an isolated pair of neutral Ag and Sn atoms, lowest electronic state found, relative to the separate atoms
functional: scalar-relativistic MP2
remark: not checked against measurements
interaction energy at a separation of 1.5 Å: 28.61 eV
interaction energy at a separation of 1.6 Å: 17.81 eV
interaction energy at a separation of 1.8 Å: 6.030 eV
interaction energy at a separation of 2 Å: 1.098 eV
interaction energy at a separation of 2.2 Å: -0.878 eV
interaction energy at a separation of 2.4 Å: -1.563 eV